Calculated properties

We ran DFT-LDA on orthorhombic ordered Sn0.4Si0.1Ge0.5 in Imm2, orthorhombic (remark: doubtful: it includes the strain energy of another functional's geometry) and found that its formation energy is 0.1 eV atom⁻¹.
We ran DFT (PBEsol) on orthorhombic CoFe3B2 in Fmm2, orthorhombic (remark: doubtful: it includes the strain energy of another functional's geometry) and found that its formation energy is -0.4 eV atom⁻¹.
We ran RPBE on hexagonal NiSi in P63/mmc, hexagonal (initially wurtzite) and found that its formation energy is 0.1 eV atom⁻¹. Measurements on NiSi (Pnma) find a formation enthalpy of -21.41 kcal/mol (298 K).
When trigonal HfZr2S6 in P-3m1, trigonal is calculated with DFT (PBE) (remark: doubtful: it includes the strain energy of another functional's geometry), the formation energy is -1.3 eV atom⁻¹.
We ran PET-MAD-S 1.6 (machine-learned potential) on Sc4InN5 in R-3m and found that its formation energy is -1.8 eV atom⁻¹.
When SnSi5C6 in R3 is calculated with r2SCAN meta-GGA (remark: doubtful: it includes the strain energy of another functional's geometry), the formation energy is -0.1 eV atom⁻¹.
We ran DFT (PBE) on Pb2InNbO6 in Amm2 and found that its formation energy is -1.8 eV atom⁻¹.
We ran DFT (PBEsol) on hexagonal W2AlC in P63/mmc, hexagonal and found that its formation energy is 0.0 eV atom⁻¹.
We ran PET-OMat-S (machine-learned potential) on BAlAsBi in P3m1 and found that its formation energy is 0.3 eV atom⁻¹.
When orthorhombic ZnSiPSb in I212121, orthorhombic is calculated with SevenNet-l3i5 (machine-learned potential), the formation energy is -0.1 eV atom⁻¹.
When Fe4Co3Ni in Im-3m is calculated with PET-OMat-S (machine-learned potential), the formation energy is 0.0 eV atom⁻¹.
We ran SevenNet-l3i5 (machine-learned potential) on tetragonal Sr2HfRuO6 in I4/m, tetragonal and found that its formation energy is -2.6 eV atom⁻¹.
We ran r²SCAN+rVV10 on a 2D slab of ordered SnS1.5Se0.5 (remark: doubtful: it includes the strain energy of another functional's geometry) and found that its formation energy is -0.5 eV atom⁻¹.
We ran DFT (PBEsol) on tetragonal HfGeO4 in P-4m2, tetragonal (remark: doubtful: it includes the strain energy of another functional's geometry) and found that its formation energy is -2.4 eV atom⁻¹.
We ran WC on PbCuPF in P4/mmm and found that its formation energy is -0.5 eV atom⁻¹.
When monoclinic Ga4PAs2Sb in Cm, monoclinic is calculated with DFT (PBEsol), the formation energy is -0.3 eV atom⁻¹.
We ran PBE+D3 on orthorhombic InB2Sb3 in Imm2, orthorhombic (remark: doubtful: it includes the strain energy of another functional's geometry) and found that its formation energy is 0.4 eV atom⁻¹.
We ran DFT (PBEsol) on orthorhombic RuIr2NbO8 in Cmm2, orthorhombic and found that its formation energy is -1.4 eV atom⁻¹.
When GeTiO4 in Cmmm is calculated with MACE-MPA-0+D3(BJ) (machine-learned potential), the formation energy is -2.5 eV atom⁻¹.
When trigonal HfZrPtSe6 in P3m1, trigonal is calculated with r2SCAN meta-GGA (remark: doubtful: it includes the strain energy of another functional's geometry), the formation energy is -1.2 eV atom⁻¹.
When monoclinic TaPt7Si8 in Pm, monoclinic is calculated with MACE-MPA-0 (machine-learned potential), the formation energy is -0.6 eV atom⁻¹.
When rhombohedral NaAsNF in R3m, rhombohedral is calculated with PBE+D3(BJ), the formation energy is -1.0 eV atom⁻¹.
When Zr5Se6Te4 in P3m1 is calculated with rev-vdW-DF2, the formation energy is -1.2 eV atom⁻¹.
When Ga2InC2 in I4/mmm is calculated with DFT (PBEsol), the formation energy is 0.9 eV atom⁻¹.
We ran r2SCAN meta-GGA on monoclinic TaVSe5 in Pm, monoclinic (remark: doubtful: it includes the strain energy of another functional's geometry) and found that its formation energy is -0.5 eV atom⁻¹.
We ran PBE+D3(BJ) on pyrite-type CuS2 (relaxed from Pa-3) and found that its formation energy is -0.2 eV atom⁻¹.
We ran PW91 on tetragonal SrZn2Ga2 in P4/nmm, tetragonal and found that its formation energy is -0.4 eV atom⁻¹.
We ran r2SCAN meta-GGA on monoclinic Co3Ni in P2/m, monoclinic (remark: doubtful: it includes the strain energy of another functional's geometry) and found that its formation energy is 0.0 eV atom⁻¹.
When orthorhombic Mg3SSeTe in Imm2, orthorhombic is calculated with DFT (PBE) (remark: doubtful: it includes the strain energy of another functional's geometry), the formation energy is -1.2 eV atom⁻¹.
When ScCd4 in I4/m is calculated with AM05 (remark: doubtful: it includes the strain energy of another functional's geometry), the formation energy is -0.1 eV atom⁻¹.
When CuInV2O6 in P4/mmm is calculated with DFT (PBEsol), the formation energy is -1.7 eV atom⁻¹.
We ran DFT (PBE) on rhombohedral ordered Ga1.5Al0.5O3 in R-3, rhombohedral and found that its formation energy is -2.1 eV atom⁻¹.